At the r²SCAN level, the (100) CoAgCu surface (space group C2/m, #12) (11.9 Å film) shows a mean distance to the nearest neighbour of 2.488 Å, a distance between the film's outermost nuclei of 10.80 Å and a shortest distance between two atoms of 2.346 Å.

According to r²SCAN, V4AuC3 (space group P63/mmc, #194) has a density of states within about 0.4 eV of the Fermi level of 0.566 states/eV per atom.

According to vdW-DF3-opt2, the (100) YCo2Si2 surface (space group I4/mmm, #139) (7.7 Å film) has a density of states within about 0.2 eV of the Fermi level of 0.818 states/eV per atom.

At the r²SCAN level, Mg at the Hg position (MgHg) in ordered Cd0.75Hg0.25S (space group Pm, #6) (1 in 4) shows a lattice constant a of 6.767 Å, a lattice constant b of 4.159 Å, a lattice constant c of 7.203 Å, a mean distance from the doped site to its 4 nearest neighbours of 2.459 Å and a change in volume per atom of -0.854 %.

At the r²SCAN level, Cr4AgZnTe5Se3 (space group Cm, #8) shows a mean distance from Te to its 4 nearest neighbours of 2.715 Å and a mean distance from Se to its 4 nearest neighbours of 2.570 Å.

At the rVV10 level, a 2D slab of NdTe3 (space group Cmcm, #63) (1 layer) (remark: doubtful) shows a density of states within about 0.2 eV of the Fermi level of 0.507 states/eV per atom and a spin polarisation near the Fermi level of 44.13 %.

At the HSE03 level, NiNb2S4Se2 (space group C2/m, #12) shows a density of states within about 0.2 eV of the Fermi level of 0.151 states/eV per atom.

According to rev-vdW-DF2, the (110) ordered SnSe0.25Te0.75 surface (space group P2/c, #13) (11.1 Å film) has an electron affinity of 3.9 eV.

According to PBEsol+SOC, rutile VO2 (space group P42/mnm, #136) has a net magnetic moment of 0.3 μB per atom.

According to r²SCAN, Ti2CrRh2CoAl2 (space group P-4m2, #115) has a lattice constant a of 4.259 Å and a lattice constant c of 6.069 Å.

At the rVV10 level, a 2D slab of Pd5BiSe2 (space group I4/mmm, #139) (3 layers) shows a density of states within about 0.2 eV of the Fermi level of 0.635 states/eV per atom.

At the r²SCAN level, the (100) Co2Pt5Ni3 surface (space group C2/m, #12) (8.1 Å film) shows a surface energy of 2.3 J/m².